When the reaction [C8H17S]* + HfCp(NMe2)3 → NMe2* + [C8H17S]Hf(C5H5)(NMe2)2 (HfCp(NMe2)3 = (cyclopentadienyl)tris(dimethylamido)hafnium) at a full inhibitor layer of 1-octanethiol (bound by OctSH → C8H17S* + ½ H2; 6.1 per nm²), less one molecule per cell, on bare W(110) surface (10 Pa gas pressure, 1.48 nm² cell) is calculated with transition-state theory on optB88-vdW//r2SCAN+rVV10 (remark: not checked against measurements; an inhibitor lifts off the surface, over an unknown barrier; from a constrained structure, not a true saddle; the final products' energy is unknown; with estimated vibrations), the base-10 logarithm of the per-site net rate in s⁻¹ at 150 °C, assuming no competing reactions is -76.5, the base-10 logarithm of the per-site net rate in s⁻¹ at 250 °C, assuming no competing reactions is -63.3 and the base-10 logarithm of the per-site net rate in s⁻¹ at 350 °C, assuming no competing reactions is -54.2.

When the reaction C3H7O* → C3H6O + H* at a full inhibitor layer of isopropanol (bound by iPrOH → C3H7O* + ½ H2; 3.4 per nm²) on bare Cu(111) (1.48 nm² cell) is calculated with transition-state theory on r2SCAN+rVV10 (remark: this method missed its lab check on layers' densities and losses), the base-10 logarithm of the per-site net rate in s⁻¹ at 150 °C, assuming no competing reactions is 1.7, the base-10 logarithm of the per-site net rate in s⁻¹ at 250 °C, assuming no competing reactions is 4.0, the base-10 logarithm of the per-site net rate in s⁻¹ at 350 °C, assuming no competing reactions is 5.6 and the base-10 logarithm of the per-site net rate in s⁻¹ at 450 °C, assuming no competing reactions is 6.7.

We ran transition-state theory on rev-vdW-DF2//r2SCAN+rVV10 on the reaction MoOCl4 → MoOCl4* (in which the surface's O-H bond parts) on a-HfO₂ with an OH site density of 6.7 sites/nm² (10 Pa gas pressure, 1.19 nm² cell) (remark: this method missed its lab check on sticking probabilities; a structure isn't fully relaxed; includes a rearrangement of the surface; its electronic state is in doubt; one patch of a glass that a learned potential made; other bonds change too; with estimated vibrations) and found that its base-10 logarithm of the per-site net rate in s⁻¹ at 150 °C, assuming no competing reactions is -7.0, its base-10 logarithm of the per-site net rate in s⁻¹ at 250 °C, assuming no competing reactions is -3.3, its base-10 logarithm of the per-site net rate in s⁻¹ at 350 °C, assuming no competing reactions is -1.2 and its base-10 logarithm of the per-site net rate in s⁻¹ at 450 °C, assuming no competing reactions is -1.3.

When the reaction Mo(cht)(CO)3 → C10H7MoO3* + H* (by C-H scission; Mo(cht)(CO)3 = tricarbonyl(cycloheptatriene)molybdenum) on bare Co(0001) surface (10 Pa gas pressure, 0.84 nm² cell) is calculated with transition-state theory on r2SCAN+rVV10 (remark: this method missed its lab check on sticking probabilities; a higher saddle may lie on the way; a lower path may exist; assumes that the H is carried off; crowded by its periodic images; other bonds change too; with estimated vibrations), the base-10 logarithm of the per-site net rate in s⁻¹ at 150 °C, assuming no competing reactions is 1.1, the base-10 logarithm of the per-site net rate in s⁻¹ at 250 °C, assuming no competing reactions is 3.3, the base-10 logarithm of the per-site net rate in s⁻¹ at 350 °C, assuming no competing reactions is 4.0 and the base-10 logarithm of the per-site net rate in s⁻¹ at 450 °C, assuming no competing reactions is 4.1.